Compound & Case & Method & Remark & Electric quadrupole coupling constant C_Q of the O-17 nucleus [MHz] & Quadrupole asymmetry parameter η \\
\hline
InGaZnO$_4$ (amorphous) & O atom (neighbours Ga at 1.84 Å (which has 3 O), Zn at 1.95 Å (5 O), Zn at 1.98 Å (5 O); 2.53 Å from the defect) at an O vacancy (charge 0; the missing O was bonded to 1 In, 1 Ga and 2 Zn; nearest metals Ga at 1.5 Å, Zn at 1.7 Å, In at 2.3 Å, Zn at 2.6 Å and Zn at 3.3 Å) & LAK on r2SCAN geometries & such values missed their lab check; a learned potential made the glass & -3.53 & 0.84 \\